Simulation summary

Formula & System & Method & Remark & IR intensity per cell from the dynamic dipole normal to the surface [km/mol] \\
\hline
otherwise H-passivated Si(001)-(2×1) surface & band of the rock of SiH3 bonded to Ge (2 modes per cell) at the reacting site after the step SiH3Cl(g) → SiH3* + Cl* (at neighbouring atoms of two dimers in one row (bare Ge and bare Ge)), 2.4 nm² cell & PBEsol & not checked against measurements; the product may have lower forms & 0.8 \\
a-SiO2 (4.1 OH/nm²) & band of the antisymmetric C-H stretch of CH3 bonded to Si (2 modes per cell) at the reacting site after the step O-H* + SiMe2(NMe2)2 → O-SiMe(NMe2)2* + CH4, 1.5 nm² cell & rev-vdW-DF2 & not checked against measurements; one small patch, and a learned potential made the glass; the product may have lower forms & 2.3 \\